First-principles data

DFT (r2SCAN) run on diffusion of the Sc self-interstitial along the Σ5 (210)[001] symmetric tilt grain boundary in L12 Al3Sc (remark: not checked against measurements; the defect's lowest form includes an antisite, and might come apart; a path might leave an antisite behind) finished: migration energy barrier in the [001] direction = 1.94 eV
rev-vdW-DF2 run on MoO(NH2)Cl* → MoO(NH)Cl* + H* on the Mo/N-terminated β-Mo2N(001) surface finished: nitrogen-hydrogen distance in the activated complex (bond being broken) = 1.40 Å, transition-state imaginary-mode wavenumber with immobile slab atoms, sign dropped = 1280 cm^-1, total net Bader charge of the adsorbed species in the TS geometry = -1.03 e, zero-point energy contribution to the forward activation barrier = -0.21 eV
LAK on r²SCAN geometries run on a-In-Zn-O (cation ratio In:Zn = 1:3), O atom (bonded to 2 In and 1 Zn; 3.93 Å from the defect) at an O vacancy holding one H (charge -1; as H on metal; the missing O was bonded to 1 In and 3 Zn; nearest metals Zn at 1.9 Å, Zn at 2.0 Å, Zn at 2.1 Å, In at 2.1 Å and Zn at 3.0 Å) (remark: such values missed their lab check; a learned potential made the glass; it may ionize in a larger cell; metals trap two of the electrons, and in HSE06 such forms are almost never as stable as charge +1) finished: C_Q(¹⁷O) = 3.62 MHz
DFT-LDA run on Ba-substituted polar orthorhombic HfO2 with Ba on 3.12% of cation sites and 1.56% of the O sites vacant to compensate it, ε_biax = 0%, (001) film, one Hf31BaO63 SQS, monodomain, axes: 1 long, 3 along P (P = 0 in fluorite) (remark: not checked against measurements) finished: effective d33 of a film clamped by its substrate, along the film normal = -4.02 pm/V
r²SCAN + SOC run on LaIrIn5 intermetallic (P4/mmm), r2SCAN lattice parameters and atomic positions finished: average Fermi velocity = 7.77 ×10⁵ m/s
r²SCAN-D4//PBE0-D3(BJ) run on gas-phase reaction Ir(hfac)(CO)2 + NH3 → Ir(NH2)(CO)2 + Hhfac, hfac: hexafluoroacetylacetonato (remark: not checked against measurements) finished: ΔH(298 K) of reaction = 132.4 kJ/mol
transition-state theory on r²SCAN+rVV10 run on amorphous Al2O3 with 7.2 OH/nm², reaction [C6H5N]H* + Ru(EtCp)2 → [C6H5N]Ru(EtCp)* + EtCpH (Ru(EtCp)2 = bis(ethylcyclopentadienyl)ruthenium) at a full inhibitor layer of aniline (bound by aniline + OH* → C6H6N* + H2O; 4.5 per nm²), less one molecule per cell,, surface cell area 1.11 nm², p = 10 Pa (remark: not checked against measurements; a higher saddle may lie on the way; one patch of a glass that a learned potential made; the slab has a lower form; with estimated vibrations) finished: base-10 logarithm of the reverse rate coefficient in s⁻¹ at 250 °C = 4.3, log10 γ (γ = reaction probability per collision) at 250 °C = -37.3
HISS run on regular O atom near the a-HfO2/a-In3GaZn2O8 interface, 1.1 Å into the amorphous HfO2 from interface 1, total charge +1, reaction: O-H → H on another O, sought towards the channel's middle (remark: one path at one site in one model; not checked against measurements) finished: ETS − EIS = 1.22 eV, reverse energy barrier = 0.52 eV, EFS − EIS = 0.70 eV
r²SCAN+rVV10//rev-vdW-DF2 run on SiHN(CH3)2 adsorbate on W(110) (remark: the same calculation in rev-vdW-DF2 missed its lab check) finished: formation energy w.r.t. CH4(g) + NH3(g) + SiH4(g) + H2(g) = -0.83 eV
r²SCAN + T-matrix and Boltzmann transport run on MgO (Fm-3m), As on Mg's site, charge +3, no free-carrier scattering, 1e20 defects/cm³ (remark: this method missed its lab check on dopants that give free carriers; the defect's scattering is probably a little low) finished: lattice thermal conductivity (LTC) at T = 200 K = 58.4 W/(m K), lattice thermal conductivity (LTC) at T = 400 K = 30.6 W/(m K), lattice thermal conductivity (LTC) at T = 600 K = 20.5 W/(m K)
HSE06 (relaxed in HSE06) run on N on O's site in amorphous In-Ga-Zn oxide (In:Ga:Zn = 1:1:2), at an O site originally bonded to Zn at 1.97 Å, In at 2.12 Å, In at 2.17 Å, In at 2.30 Å (remark: a learned potential made the glass; not checked against measurements, and a related check on crystals missed; the RPA puts such levels lower in energy; one site in one model) finished: (-/+) CTL below the CBM = 1.00 eV
RPBE//r²SCAN+rVV10 run on HfF4(100), reaction Hf(acac)4* → Hf vacancy + Hf(acac)4(g) at a top Hf atom (originally bonded to 6 F), 1.52 nm² cell (remark: not checked against measurements; a state may be metastable; crowded by its periodic images) finished: energy change on desorption of the etch product = -2.69 eV
RPBE//rev-vdW-DF2 run on splitting of an adsorbed CCHCHC molecule into 2 CHC adspecies on Ru(10-11) (remark: not checked against measurements) finished: reaction energy with each species adsorbed separately = 0.21 eV
ωB97M-V//ωB97X-D3(BJ) run on gas-phase dissociation TiCl3(OiPr)⁻ → TiCl2(OiPr) + Cl⁻ (remark: not checked against measurements) finished: 0 K dissociation energy = 2.63 eV
HSE06-D3(BJ)//r²SCAN+rVV10 run on Si0.5Ge0.5(100)-(2×1):H (one H per dimer atom), etch step (*Ge)2(*GeH)Si(OH) + H2O(g) + H2O(g) → (*Ge)2Si(OH)2 + *GeH2 + H2O(g) (H2O breaking the Si-Ge dimer bond, with a second H2O as the proton's relay), cleavage of the 2.46 Å bond of the Si initially coordinated by O at 1.66 Å and Ge at 2.39, 2.39 and 2.46 Å, cell area 1.22 nm² (remark: its k-points omit Γ, so the gap may be too wide; one random arrangement of the alloy) finished: E_LUMO − E_vac of the slab (after the step, any gaseous product desorbed) = -3.08 eV
RPBE//rev-vdW-DF2 run on reaction MoOCl4(g) + 2 chd(g) → Mo(s) + 2 C6H6(g) + 1/2 O2(g) + 4 HCl(g), chd: 1,3-cyclohexadiene (remark: this method missed its lab check, putting depositions too far uphill) finished: reaction energy (electronic) = 2.52 eV, reaction free energy ΔG(T = 200 °C, pi = 1 bar for each gas) = -0.04 eV, reaction free energy ΔG(T = 300 °C, pi = 1 bar for each gas) = -0.48 eV, reaction free energy ΔG(T = 400 °C, pi = 1 bar for each gas) = -0.94 eV
RPBE on PBEsol geometries run on Pd (Fm-3m), 1/2⟨110⟩ 60° dislocation, Burgers vector 1/2⟨110⟩, line along ⟨110⟩, glide plane (111), dipole array with cores 24 Å apart (remark: not checked against measurements) finished: E/L (core + elastic) = 0.496 eV/Å
ωB97M-V/SMD//B3LYP-D4 run on Si-Si bond oxidation by H2O2 in water (silicon cluster model Si(SiH3)2(OH)-SiH3), 2 additional explicit water molecules, 1 M etchant, single-step oxidation, alternative to the lowest pathway found (remark: this method missed its lab check) finished: overall free-energy barrier ΔG‡ (25 °C, largest climb from the reactants or any earlier minimum) = 111.3 kJ/mol
r²SCAN+rVV10//rev-vdW-DF2 run on *SiH2CH3 → *CH3 + *SiH2 on the Si-terminated (112) facet of tetragonal-phase WSi2 (remark: not checked against measurements) finished: reaction energy with each species adsorbed separately = -0.57 eV
ωB97M-V//ωB97X-D3(BJ) run on gas-phase dissociative ionization e⁻ + AcOEt → OEt⁺ (rearranged) + CH3CO + 2 e⁻, parent molecule: ethyl acetate finished: minimum energy thermochemically required for the reaction at 0 K = 10.45 eV
transition-state theory on r²SCAN+rVV10 run on TiN(111), with a full layer of O in the places of the next N, and H on one O in three, reaction O-H* + hexyne → O-(hexyne·H)* (hexyne = 3-hexyne), 0.93 nm² cell, gas at 10 Pa (remark: this method missed its lab check on sticking probabilities; a higher saddle may lie on the way; its electronic state is in doubt) finished: Arrhenius activation energy at 250 °C, relative to the adsorbed state = 0.80 eV, log10(ν / s⁻¹) of the reaction out of the adsorbed state at 250 °C = 12.5, lg(k/s⁻¹) for the reaction starting from the adsorbed state, 250 °C = 4.8, base-10 logarithm of the reverse rate coefficient in s⁻¹ at 250 °C = 1.4, log10 of the forward rate per site in s⁻¹ at 250 °C, ignoring the reverse reaction = -0.7
r²SCAN+rVV10 on r²SCAN geometries run on bare silicon (100) with p(2×2) dimer buckling, one impact of a neutral 50 eV Ar atom, incident along the normal, on a line that passes 1.79 Å from Si at the top and 0.84 Å from Si 1.4 Å below the top, slab at 0 K (remark: not checked against measurements; one trajectory, not a mean) finished: post-impact energy of the relaxed slab and all species leaving it, kinetic energy excluded, with respect to the original slab and the isolated projectile = 10.13 eV
DFT-LDA run on perovskite SrTiO3 with 1 Zn for Ti and 2 Ta for Ti in 8 formula units, lowest arrangement found, stress-free, space group P1, pseudocubic axes a ≤ b ≤ c, single domain at 0 K and fixed strain (remark: the same calculation in r2SCAN+rVV10 missed its lab check; a very soft mode makes the permittivity uncertain along one axis; the cell is polar, so this may be a frozen ferroelectric's response; its symmetry isn't settled; omits the quantum motion that keeps real SrTiO3 non-polar) finished: lowest eigenvalue of ε(0) = 82.0, intermediate principal static dielectric constant = 137, max. principal static k-value = 144
r²SCAN+rVV10 run on single Hf atom on free-standing ML 1H-MoS2 with an in-plane S divacancy, both vacancies in the top face at adjacent sites, at its adsorption site for approach from above finished: Bader charge on the Hf atom = 1.37 e, Hirshfeld-partitioned spin magnetization on Hf = 0.00 μB, net spin moment = 0 μB, shortest Hf–Mo distance d_min = 2.67 Å, shortest Hf–S distance d_min = 2.74 Å